DD-RSH-CAM gives KAlTe2 in I4/mcm, No. 140 a theoretical band gap by DD-RSH-CAM of 2.85 eV.
rev-vdW-DF2 predicts that BiGaSe3 in Ama2, No. 40 has a formation energy of -0.43 eV per atom.
HSE06 hybrid DFT predicts that Sr11(CN2)2N6 in P42/mnm, No. 136 has a volume of 19.9 Å³ per atom.
r2SCAN meta-GGA predicts that MgAg7Zn4 in Cmmm, No. 65 has a volume of 16.2 Å³ per atom.
the study of doping limits (r2SCAN, against HSE06's band edges) predicts that Ba3Mo2O9 in R-3c, No. 167 has a n-type doping limit below the conduction-band bottom of -0.31 eV, a p-type doping limit above the valence-band top of 1.40 eV and a lower doping limit of -0.31 eV.
r2SCAN, against HSE06's band edges gives Ta substituting for Lu in Lu2Mo3O12 in Pbcn, No. 60 a defect's donor level, below the conduction-band bottom of 1.10 eV, a defect's acceptor level, above the valence-band top of 4.93 eV and a defect's deepest level, from the nearer band edge of 1.70 eV.
r2SCAN meta-GGA predicts that Ti8C2N3 in C2/m, No. 12 has a shear modulus of 111 GPa and a Young's modulus of 278 GPa.
r2SCAN+U gives Ca12Fe4GaAl3Zr8Si4O48 in C2 a volume of 12.4 Å³ per atom.
r2SCAN meta-GGA predicts that ZnSiBi2 in I-42d, No. 122 has a bulk modulus of 46 GPa.
r2SCAN+U+rVV10 predicts that Ni7RhO16 in P-3m1, No. 164 has a bulk modulus of 84 GPa.
r2SCAN meta-GGA predicts that ScMnGe(11-21) in P-62m, No. 189 (remark: on the MnGe side of (11−21), C next to Mn, H to Mn and Sc) has a barrier to splitting adsorbed CH4 in r2SCAN of 0.95 eV, a barrier to splitting gaseous CH4 in r2SCAN of 0.715 eV and a transition-state energy for splitting CH4 in r2SCAN of 0.72 eV.
r2SCAN meta-GGA gives Sc2Co3Ir(10-10) in P63/mmc, No. 194 a work function of 3.38 eV.